Relaxed structures from a DFT study of a Si vacancy near the interface of Al2O3 on Si(001)

They can include metastable forms and reference structures, such as a clean host or a free molecule. Learned potentials proposed many of the starting structures, and made any amorphous part.

A periodic cell (Al54H4O93Si103), relaxed in r2SCAN:
254
Lattice="10.8885 0 0 0 10.8885 0 0.0498 0.3116 31.9149" pbc="T T T"
O 1.412 4.22 0.096
O 4.006 7.103 0.158
Si 5.978 10.422 0.526
Si 8.352 2.585 0.572
Si 0.209 5.289 0.565
Si 5.08 5.925 0.558
Si 10.681 0.451 0.698
Si 2.534 3.176 0.749
Si 7.712 8.756 0.685
Si 3.008 8.259 0.767
Si 6.844 1.341 1.87
Si 9.533 4.168 1.923
Si 1.353 6.956 1.857
Si 6.776 6.969 1.887
Si 9.477 9.703 1.91
Si 1.4 1.544 2.013
Si 4.085 4.34 2.015
Si 4.283 9.68 2.058
Si 5.491 2.841 3.197
Si 8.173 5.59 3.222
Si 0.005 8.319 3.22
Si 2.813 0.163 3.301
Si 8.186 0.138 3.383
Si 10.868 2.856 3.376
Si 2.689 5.654 3.357
Si 5.514 8.256 3.429
Si 6.824 4.213 4.609
Si 9.526 6.968 4.619
Si 1.39 9.669 4.612
Si 9.541 1.494 4.739
Si 4.126 1.561 4.667
Si 1.363 4.248 4.698
Si 4.085 6.934 4.744
Si 6.852 9.649 4.75
Si 0.05 0.123 6.036
Si 5.456 0.161 6.041
Si 8.161 2.88 6.035
Si 10.891 5.621 6.021
Si 2.734 8.333 6.036
Si 2.751 2.907 6.062
Si 5.458 5.529 6.053
Si 8.203 8.291 6.075
Si 1.409 1.497 7.405
Si 6.805 1.519 7.416
Si 9.536 4.247 7.373
Si 6.8 6.931 7.41
Si 1.392 6.963 7.396
Si 4.087 9.686 7.409
Si 9.566 9.669 7.412
Si 4.106 4.221 7.502
Si 0.018 2.875 8.72
Si 8.175 5.577 8.747
Si 0.04 8.312 8.747
Si 2.742 0.125 8.804
Si 8.178 0.154 8.755
Si 2.769 5.683 8.84
Si 5.445 8.326 8.785
Si 5.439 2.783 8.864
Si 9.51 1.547 10.098
Si 1.408 4.211 10.078
Si 6.797 4.251 10.117
Si 9.579 6.939 10.059
Si 6.846 9.652 10.143
Si 1.333 9.683 10.152
Si 4.142 1.309 10.282
Si 4.072 7.132 10.301
Si 2.747 2.808 11.428
Si 0.035 5.587 11.402
Si 8.254 8.289 11.429
Si 10.834 0.168 11.456
Si 8.14 2.882 11.472
Si 5.502 5.659 11.493
Si 2.663 8.589 11.758
Si 5.535 10.761 11.787
Si 4.148 4.177 12.711
Si 9.528 4.284 12.745
Si 1.385 1.452 12.782
Si 1.325 6.952 12.805
Si 6.851 1.479 12.881
Si 6.916 7.008 12.85
Si 9.501 9.684 12.864
Si 2.797 10.625 13.713
Si 5.604 8.764 13.814
Si 2.85 5.594 13.99
Si 10.885 2.939 14.083
Si 5.407 2.818 14.169
Si 10.794 8.232 14.192
Si 8.205 0.2 14.306
Si 8.231 5.562 14.27
Si 4.194 7.247 15.008
Si 1.526 4.186 15.346
Si 1.374 9.655 15.303
Si 4.058 1.252 15.366
Si 9.5 1.72 15.548
Si 6.717 4.227 15.549
Si 9.582 6.894 15.723
Si 6.802 9.714 15.666
Si 0.447 0.602 16.366
Si 2.193 2.198 16.48
Si 5.607 6.071 16.51
Si 2.688 8.178 16.533
Si 0.572 5.785 16.727
Si 5.581 0.425 17.046
Si 7.903 2.778 17.033
Si 7.966 8.098 17.011
O 1.659 6.985 17.062
O 6.802 6.942 17.27
O 6.932 1.418 17.478
H 4.628 5.668 17.554
O 3.613 8.72 17.731
H 0.22 0.233 17.794
O 2.266 2.283 18.149
O 0.476 5.045 18.187
O 8.491 8.775 18.375
O 8.274 3.369 18.462
O 5.193 0.366 18.693
Al 1.656 0.836 19.234
Al 1.113 3.614 19.2
O 1.548 10.009 19.256
Al 7.025 0.9 19.371
Al 3.743 8.286 19.399
O 2.549 4.644 19.539
O 8.79 0.623 19.565
O 0.377 2.043 19.61
O 5.45 7.644 19.557
O 5.457 4.712 19.738
Al 1.194 6.033 19.73
O 7.943 5.64 19.828
Al 8.652 9.655 19.913
Al 6.279 6.182 19.968
O 2.274 7.464 19.954
Al 7.622 3.797 20.124
O 10.718 7.195 20.073
O 6.583 2.298 20.295
Al 0.882 8.772 20.327
O 6.91 10.187 20.307
Al 4.457 0.209 20.39
O 2.914 1.057 20.479
Al 3.954 4.425 20.523
Al 9.859 1.617 20.576
O 0.339 4.652 20.555
Al 9.136 6.654 20.679
O 4.288 9.402 20.672
O 10.193 9.631 20.764
Al 6.031 8.718 20.949
O 9.086 3.142 21.122
O 8.097 8.128 21.065
O 4.167 3.045 21.597
O 6.119 6.627 21.735
O 5.226 0.736 21.913
O 10.641 0.939 21.996
Al 2.857 1.896 22.039
Al 5.869 2.501 22.046
O 6.946 4.065 22.02
O 3.433 5.495 21.953
Al 10.456 4.446 22.109
O 1.397 9.203 22.084
O 9.107 5.7 22.2
O 1.568 3.1 22.367
Al 10.665 10.042 22.481
Al 4.67 6.472 22.71
O 6.229 9.14 22.719
O 7.381 1.675 22.882
Al 8.35 3.121 22.937
Al 2.203 4.644 22.939
Al 8.223 8.454 22.87
Al 6.68 10.934 22.889
O 0.746 5.608 23.024
Al 7.241 5.582 23.068
O 3.997 7.964 23.241
O 10.014 8.306 23.15
O 8.365 10.224 23.237
O 2.206 0.875 23.307
O 10.095 3.175 23.404
Al 2.443 8.771 23.391
Al 0.46 1.817 23.468
O 5.507 5.576 23.947
Al 10.923 6.991 23.922
O 7.672 7.152 23.935
O 5.313 2.739 23.953
O 10.769 10.827 24.21
O 7.976 4.353 24.277
Al 4.998 9.178 24.262
O 3.013 4.155 24.411
O 5.749 10.832 24.484
O 1.478 7.846 24.557
Al 4.775 4.218 24.689
O 3.216 9.749 24.719
Al 9.158 10.489 24.821
Al 2.165 0.449 25.068
Al 5.101 1.431 25.079
O 1.066 2.067 25.259
O 10.276 6.152 25.334
Al 8.89 5.06 25.572
Al 7.422 7.682 25.629
O 5.731 8.291 25.631
O 3.467 1.58 25.675
O 8.582 9.046 25.683
Al 2.342 3.163 25.829
O 8.566 0.603 26.18
Al 2.023 8.451 26.178
O 7.743 6.099 26.429
O 1.454 10.237 26.43
O 4.521 4.352 26.47
O 5.895 2.019 26.56
O 1.869 4.906 26.56
O 3.491 7.445 26.744
O 9.885 4.224 26.8
Al 0.297 5.751 26.901
Al 3.419 5.711 27.049
Al 7.373 1.373 27.182
O 0.817 7.528 27.166
Al 8.249 9.761 27.348
Al 5.21 8.12 27.408
O 2.766 2.888 27.717
Al 4.752 2.874 27.677
O 7.269 8.293 27.658
Al 0.433 10.87 27.747
O 9.957 9.732 27.947
Al 9.689 2.989 27.996
O 7.978 2.654 28.18
Al 7.635 6.593 28.159
O 7.074 10.891 28.225
O 10.637 1.532 28.332
O 5.675 6.55 28.259
O 4.707 9.432 28.377
O 9.453 6.899 28.531
Al 10.663 8.141 28.471
O 0.523 5.235 28.673
O 4.457 1.362 28.783
Al 1.923 4.203 28.826
O 3.337 5.286 28.829
O 1.816 10.952 28.947
Al 2.726 1.553 28.951
O 5.621 3.79 28.959
Al 5.473 10.755 29.134
O 7.976 5.234 29.292
Al 5.016 5.413 29.419
Al 7.304 3.644 29.538
Al 9.829 5.422 29.625
O 9.914 3.523 29.688
O 1.664 2.717 29.876
O 0.582 8.598 29.874
Al 10.872 2.094 30.186
Al 1.406 9.957 30.393
O 5.693 10.9 30.865
O 0.399 0.454 31.047
O 5.501 5.581 31.049
O 7.537 3.178 31.169
O 10.295 6.009 31.187
H 8.175 8.683 31.215
H 3.384 2.847 31.583
O 2.592 9.623 31.553
O 9.777 2.001 31.907

A periodic cell (Al54H4O93Si103, charge +1, net moment 1 μB), relaxed in r2SCAN:
254
Lattice="10.8885 0 0 0 10.8885 0 0.0498 0.3116 31.9149" pbc="T T T"
O 1.414 4.182 0.079
O 3.992 7.045 0.133
Si 5.072 5.878 0.547
Si 5.969 10.382 0.514
Si 8.341 2.541 0.555
Si 0.209 5.248 0.557
Si 10.667 0.406 0.685
Si 2.526 3.129 0.738
Si 3.005 8.211 0.74
Si 7.694 8.707 0.669
Si 1.35 6.914 1.837
Si 6.835 1.293 1.853
Si 9.526 4.118 1.9
Si 6.758 6.922 1.877
Si 9.462 9.652 1.889
Si 1.387 1.495 1.996
Si 4.076 4.293 2.002
Si 4.276 9.624 2.033
Si 5.477 2.783 3.173
Si 8.158 5.532 3.193
Si 10.877 8.263 3.194
Si 2.796 0.093 3.265
Si 2.673 5.604 3.336
Si 8.169 0.083 3.363
Si 10.848 2.801 3.356
Si 5.492 8.205 3.416
Si 4.116 1.478 4.622
Si 6.811 4.152 4.578
Si 9.514 6.903 4.585
Si 1.369 9.612 4.585
Si 9.519 1.44 4.718
Si 1.346 4.192 4.668
Si 4.055 6.888 4.727
Si 6.844 9.585 4.729
Si 0.021 0.059 6.007
Si 5.443 0.091 6.014
Si 2.728 2.811 5.993
Si 8.14 2.824 6.02
Si 5.444 5.477 6.001
Si 10.864 5.554 5.993
Si 8.201 8.222 6.044
Si 2.685 8.272 6.027
Si 1.373 1.439 7.361
Si 6.8 1.438 7.391
Si 4.088 4.126 7.386
Si 9.518 4.187 7.363
Si 1.326 6.9 7.389
Si 6.801 6.858 7.365
Si 4.066 9.618 7.375
Si 9.554 9.6 7.39
Si 10.874 2.799 8.709
Si 2.725 5.52 8.705
Si 8.164 5.525 8.744
Si 5.436 8.238 8.719
Si 2.709 10.962 8.747
Si 8.177 10.959 8.743
Si 5.423 2.75 8.776
Si 10.861 8.246 8.787
Si 1.351 4.167 10.05
Si 9.529 1.441 10.111
Si 6.828 4.126 10.071
Si 4.091 6.86 10.085
Si 9.458 6.913 10.15
Si 1.345 9.617 10.121
Si 6.805 9.588 10.099
Si 4.076 1.358 10.157
Si 2.691 2.782 11.409
Si 5.493 5.494 11.43
Si 10.875 5.539 11.405
Si 2.712 8.215 11.441
Si 8.133 2.778 11.479
Si 5.463 10.857 11.549
Si 10.86 10.955 11.503
Si 8.055 8.247 11.577
Si 4.115 4.115 12.696
Si 9.489 4.228 12.74
Si 1.359 1.458 12.808
Si 1.333 6.878 12.784
Si 6.776 1.423 12.886
Si 4.114 9.403 12.904
Si 9.444 9.643 12.893
Si 6.697 6.822 12.974
Si 2.95 5.644 13.986
Si 10.865 2.928 14.088
Si 2.852 10.965 14.091
Si 5.415 2.843 14.202
Si 10.86 8.259 14.162
Si 8.121 0.14 14.326
Si 8.254 5.541 14.287
Si 4.622 7.428 14.566
Si 1.548 4.202 15.302
Si 1.393 9.703 15.342
Si 9.474 1.679 15.545
Si 4.093 1.439 15.598
Si 6.757 4.236 15.571
Si 9.637 6.938 15.7
Si 6.799 9.75 15.846
Si 5.671 6.183 16.413
Si 2.848 8.209 16.426
Si 0.438 0.621 16.468
Si 2.163 2.301 16.584
Si 0.657 5.832 16.662
O 1.87 6.958 16.813
Si 8.03 8.114 17.048
Si 7.938 2.785 17.102
Si 5.602 0.472 17.175
H 4.526 5.926 17.326
O 6.867 6.938 17.256
O 6.94 1.473 17.578
O 3.741 8.691 17.653
H 0.12 0.32 17.889
O 0.575 5.17 18.149
O 2.202 2.414 18.24
O 8.583 8.751 18.411
O 8.389 3.397 18.495
O 5.186 0.411 18.797
O 1.614 10.077 19.237
Al 1.649 0.91 19.296
Al 1.033 3.687 19.257
Al 3.812 8.298 19.362
Al 7.033 0.903 19.479
O 5.519 7.682 19.529
O 8.798 0.632 19.617
O 0.356 2.085 19.686
O 2.461 4.691 19.684
O 5.365 4.806 19.689
Al 1.189 6.1 19.749
O 7.965 5.635 19.866
O 2.305 7.52 19.871
Al 6.296 6.191 19.98
Al 8.694 9.637 19.953
O 10.759 7.285 20.105
Al 7.74 3.803 20.178
O 6.628 2.365 20.314
Al 0.936 8.841 20.325
O 6.954 10.158 20.326
Al 4.409 0.223 20.475
O 0.132 4.776 20.469
O 2.885 1.101 20.555
Al 3.933 4.484 20.563
Al 9.866 1.59 20.651
Al 9.219 6.603 20.719
O 4.302 9.399 20.677
O 10.254 9.704 20.77
Al 6.054 8.711 20.973
O 8.184 8.117 21.09
O 9.136 3.128 21.2
O 4.166 3.088 21.623
O 6.141 6.693 21.731
O 5.295 0.757 21.907
Al 2.747 2.059 22.041
O 6.975 4.102 22.029
O 3.477 5.577 21.985
O 10.649 0.95 22.075
Al 5.886 2.539 22.065
Al 10.571 4.399 22.14
O 1.442 9.251 22.099
O 1.511 3.333 22.202
O 9.149 5.674 22.259
Al 10.685 10.046 22.509
Al 4.726 6.519 22.745
O 6.257 9.167 22.733
O 7.419 1.703 22.897
Al 8.256 8.461 22.881
Al 6.724 10.961 22.899
Al 8.389 3.147 22.979
Al 2.241 4.75 22.956
O 0.781 5.692 23.011
Al 7.297 5.592 23.09
O 10.05 8.342 23.179
O 8.4 10.237 23.238
O 4.029 7.986 23.289
O 2.141 1.083 23.359
Al 2.482 8.801 23.408
O 10.135 3.172 23.494
Al 0.365 1.735 23.64
O 7.695 7.169 23.948
O 5.345 2.763 23.952
O 5.544 5.586 23.959
Al 0.058 7.024 23.952
O 7.99 4.357 24.307
Al 5.032 9.228 24.264
O 10.762 10.847 24.268
O 3.016 4.128 24.388
O 5.818 10.864 24.504
O 1.508 7.895 24.588
O 3.276 9.889 24.603
Al 4.782 4.232 24.687
Al 9.142 10.487 24.846
Al 2.232 0.488 25.096
Al 5.143 1.458 25.081
O 10.297 6.16 25.347
O 1.061 2.046 25.395
Al 8.907 5.073 25.59
Al 7.42 7.688 25.642
O 5.734 8.315 25.64
O 3.512 1.627 25.698
O 8.579 9.049 25.699
Al 2.35 3.188 25.86
O 8.58 0.611 26.196
Al 1.997 8.42 26.244
O 7.752 6.108 26.438
O 1.515 10.218 26.431
O 4.505 4.355 26.466
O 1.879 4.93 26.529
O 5.921 2.04 26.566
O 9.896 4.234 26.818
O 3.488 7.451 26.758
Al 0.305 5.731 26.919
Al 3.416 5.714 27.067
Al 7.384 1.375 27.195
O 0.805 7.508 27.202
Al 5.215 8.123 27.415
Al 8.255 9.759 27.368
O 2.763 2.907 27.749
Al 4.746 2.867 27.669
O 7.273 8.292 27.677
Al 0.453 10.871 27.726
O 9.977 9.728 27.941
Al 9.705 2.983 28.003
O 7.994 2.651 28.188
Al 7.636 6.588 28.172
O 7.078 10.889 28.232
O 10.645 1.519 28.339
O 5.673 6.546 28.258
O 4.7 9.431 28.378
Al 10.65 8.135 28.498
O 9.449 6.887 28.551
O 0.538 5.215 28.687
O 4.458 1.354 28.772
O 3.334 5.291 28.847
O 5.618 3.782 28.947
Al 1.933 4.192 28.898
O 1.823 10.939 28.942
Al 2.729 1.543 28.957
Al 5.472 10.751 29.129
O 7.973 5.22 29.298
Al 5.021 5.403 29.417
Al 7.297 3.632 29.534
Al 9.828 5.403 29.63
O 9.925 3.508 29.699
O 1.668 2.686 29.907
O 0.574 8.577 29.9
Al 10.868 2.065 30.185
Al 1.414 9.938 30.384
O 5.683 10.883 30.859
O 0.399 0.422 31.041
O 5.517 5.539 31.046
O 7.523 3.142 31.159
O 10.292 5.989 31.191
H 8.152 8.623 31.201
O 2.604 9.591 31.537
H 3.391 2.796 31.586
O 9.762 1.953 31.895

A periodic cell (Al54H4O93Si103, charge +1, net moment 1 μB), relaxed in r2SCAN:
254
Lattice="10.8885 0 0 0 10.8885 0 0.0498 0.3116 31.9149" pbc="T T T"
O 1.404 4.215 0.078
O 3.99 7.085 0.136
Si 0.197 5.278 0.55
Si 5.067 5.912 0.543
Si 5.96 10.413 0.513
Si 8.337 2.57 0.557
Si 10.662 0.434 0.684
Si 2.521 3.165 0.73
Si 2.997 8.244 0.741
Si 7.691 8.744 0.664
Si 1.339 6.948 1.832
Si 6.826 1.329 1.852
Si 9.519 4.153 1.901
Si 6.759 6.957 1.867
Si 9.455 9.687 1.89
Si 1.384 1.531 1.989
Si 4.069 4.329 1.997
Si 4.264 9.662 2.037
Si 5.473 2.826 3.172
Si 8.155 5.573 3.194
Si 10.873 8.302 3.192
Si 2.785 0.137 3.272
Si 10.848 2.839 3.349
Si 2.669 5.644 3.329
Si 8.165 0.123 3.36
Si 5.497 8.245 3.405
Si 4.112 1.524 4.62
Si 6.805 4.2 4.581
Si 9.51 6.949 4.585
Si 1.347 9.66 4.592
Si 9.514 1.485 4.711
Si 1.343 4.233 4.661
Si 4.06 6.932 4.709
Si 6.837 9.631 4.725
Si 5.446 0.146 6.012
Si 10.877 0.104 6.025
Si 2.724 2.858 5.991
Si 8.141 2.868 6.012
Si 5.438 5.531 6.005
Si 10.868 5.601 5.985
Si 2.704 8.328 5.999
Si 8.192 8.27 6.042
Si 9.516 4.234 7.348
Si 1.354 6.96 7.347
Si 1.368 1.481 7.353
Si 6.797 1.497 7.395
Si 4.082 4.177 7.387
Si 6.795 6.919 7.37
Si 4.067 9.674 7.364
Si 9.496 9.657 7.422
Si 2.72 0.129 8.741
Si 10.87 2.842 8.692
Si 2.725 5.589 8.696
Si 8.164 5.574 8.725
Si 5.428 8.309 8.73
Si 10.9 8.31 8.723
Si 8.093 0.124 8.816
Si 5.434 2.814 8.779
Si 1.347 4.228 10.016
Si 9.522 6.974 10.048
Si 9.524 1.494 10.105
Si 6.817 4.207 10.082
Si 4.095 6.939 10.088
Si 1.355 9.67 10.102
Si 4.072 1.426 10.155
Si 6.663 9.659 10.232
Si 2.719 2.884 11.371
Si 5.516 5.612 11.438
Si 10.868 5.581 11.366
Si 2.68 8.256 11.413
Si 8.199 8.339 11.44
Si 10.905 0.151 11.479
Si 8.125 2.823 11.459
Si 5.209 10.94 11.81
Si 4.164 4.176 12.689
Si 9.508 4.254 12.712
Si 1.339 6.896 12.747
Si 1.452 1.51 12.77
Si 6.909 6.972 12.813
Si 6.787 1.468 12.89
Si 9.519 9.694 12.85
Si 3.195 10.986 13.765
Si 2.83 5.538 13.973
Si 10.877 2.943 14.081
Si 0.034 8.298 14.122
Si 5.605 8.492 14.071
Si 5.49 2.924 14.19
Si 8.18 0.173 14.287
Si 8.296 5.597 14.26
Si 4.181 7.042 15.143
Si 1.655 9.694 15.103
Si 1.486 4.208 15.353
Si 4.171 1.471 15.496
Si 9.558 1.639 15.535
Si 6.862 4.233 15.57
Si 9.65 6.981 15.664
Si 6.795 9.718 15.707
Si 0.601 0.562 16.241
Si 2.216 2.274 16.514
Si 2.735 8.185 16.548
Si 5.706 5.979 16.615
Si 0.571 5.844 16.733
Si 8.021 8.112 17.024
Si 5.621 0.46 17.101
Si 8.008 2.73 17.07
O 1.606 7.088 17.056
O 6.879 6.943 17.271
O 6.999 1.402 17.513
H 0.407 10.955 17.638
H 4.805 5.544 17.705
O 3.629 8.752 17.752
O 2.227 2.331 18.173
O 0.493 5.09 18.178
O 8.555 8.785 18.374
O 8.355 3.36 18.485
O 5.203 0.402 18.724
Al 1.068 3.636 19.223
Al 1.648 0.856 19.259
O 1.526 10.034 19.263
Al 7.045 0.892 19.426
Al 3.765 8.277 19.416
O 8.804 0.615 19.597
O 0.355 2.045 19.609
O 2.509 4.652 19.595
O 5.468 7.63 19.566
O 5.415 4.724 19.773
Al 1.186 6.051 19.763
O 7.944 5.622 19.852
Al 8.671 9.641 19.935
Al 6.277 6.162 20.024
O 2.28 7.477 19.953
O 10.722 7.216 20.096
Al 7.683 3.785 20.16
O 6.609 2.318 20.302
Al 0.887 8.789 20.346
O 6.927 10.159 20.291
Al 4.446 0.216 20.419
O 2.905 1.07 20.498
O 0.259 4.681 20.532
Al 9.869 1.6 20.611
Al 3.927 4.433 20.564
Al 9.155 6.626 20.709
O 4.301 9.404 20.675
O 10.203 9.64 20.791
Al 6.044 8.712 20.963
O 8.115 8.113 21.075
O 9.11 3.125 21.163
O 4.158 3.042 21.621
O 6.125 6.637 21.765
O 5.265 0.736 21.905
O 10.665 0.937 22.02
Al 2.809 1.94 22.046
O 6.959 4.068 22.035
O 3.434 5.511 21.985
Al 5.875 2.509 22.062
Al 10.486 4.417 22.138
O 1.41 9.215 22.1
O 9.117 5.679 22.23
O 1.529 3.161 22.333
Al 10.67 10.04 22.506
Al 4.679 6.476 22.744
O 6.242 9.146 22.725
O 7.393 1.677 22.896
Al 8.231 8.451 22.883
Al 6.695 10.938 22.907
Al 8.357 3.123 22.973
Al 2.205 4.665 22.969
O 0.75 5.624 23.029
Al 7.251 5.578 23.096
O 10.023 8.31 23.167
O 8.379 10.225 23.24
O 2.19 0.932 23.33
O 4.006 7.969 23.256
Al 2.453 8.774 23.407
Al 0.434 1.79 23.529
O 10.098 3.164 23.452
Al 0.037 6.996 23.941
O 7.677 7.153 23.948
O 5.322 2.737 23.959
O 5.513 5.569 23.969
O 10.761 10.84 24.231
O 7.973 4.348 24.302
Al 5.004 9.189 24.269
O 3.013 4.13 24.416
O 5.768 10.836 24.495
O 1.485 7.853 24.574
Al 4.776 4.209 24.703
O 3.235 9.789 24.689
Al 9.15 10.49 24.835
Al 2.189 0.455 25.087
Al 5.109 1.432 25.088
O 1.064 2.056 25.306
O 10.276 6.152 25.346
Al 8.889 5.063 25.589
Al 7.417 7.682 25.642
O 5.726 8.292 25.636
O 3.48 1.588 25.697
O 8.575 9.048 25.691
Al 2.338 3.167 25.853
O 8.569 0.607 26.189
Al 2.007 8.434 26.209
O 7.737 6.098 26.438
O 1.466 10.224 26.43
O 4.507 4.345 26.479
O 1.865 4.913 26.549
O 5.899 2.023 26.566
O 9.885 4.226 26.812
O 3.483 7.442 26.751
Al 0.294 5.741 26.913
Al 3.408 5.707 27.06
Al 7.372 1.371 27.188
O 0.808 7.518 27.186
Al 5.202 8.115 27.411
Al 8.245 9.756 27.359
O 2.75 2.892 27.735
Al 4.741 2.864 27.678
O 7.264 8.29 27.666
Al 0.429 10.867 27.736
Al 9.686 2.983 27.998
O 9.957 9.726 27.95
O 7.976 2.651 28.183
Al 7.626 6.588 28.167
O 7.068 10.887 28.228
O 10.633 1.525 28.332
O 5.667 6.545 28.26
O 4.694 9.427 28.374
O 9.444 6.889 28.536
Al 10.65 8.134 28.486
O 0.523 5.224 28.684
O 4.445 1.354 28.778
O 3.327 5.284 28.841
Al 1.919 4.195 28.863
O 1.806 10.941 28.942
Al 2.715 1.543 28.953
O 5.609 3.781 28.957
Al 5.462 10.75 29.126
O 7.965 5.226 29.296
Al 5.01 5.405 29.416
Al 7.291 3.637 29.532
Al 9.818 5.411 29.623
O 9.909 3.513 29.692
O 1.657 2.698 29.895
O 0.567 8.58 29.895
Al 10.861 2.078 30.178
Al 1.395 9.946 30.384
O 5.676 10.896 30.857
O 0.381 0.436 31.039
O 5.503 5.563 31.045
O 7.517 3.161 31.161
O 10.275 6.005 31.184
H 8.154 8.671 31.195
O 2.59 9.621 31.539
H 3.385 2.838 31.574
O 9.758 1.983 31.9
